single Co adatom on Ta(110) with Zn in a quarter of its top layer by r2SCAN+rVV10 (remark: functionals disagree on its spin; the added element's arrangement is assumed) -> nearest-neighbor Zn distance at the lowest-energy site 2.38 angstrom, zad − z_top(clean) at the lowest-energy site 1.35 angstrom, net atomic charge from Bader analysis at the most stable site -0.56 e, Hirshfeld spin moment (absolute value) of the adsorbed atom at its global-minimum adsorption site 1.61 μB